Simulation summary

formula	symmetry	theory	aggregate shear-wave velocity V_S [km s⁻¹]	Debye temperature Θ_D from the average sound velocity [K]
Ni5Pt3Al2	Pm	PET-OMat-S (machine-learned potential)	2.288	327.5